Computed values

crystal	space group	case	method	computed band gap [eV]
tetragonal AlB2N2P	I-4m2	-3% uniaxial strain along [110]	DFT (LDA)	0.94
MgSi	P21/m	-	r2SCAN+D3(BJ)	0.00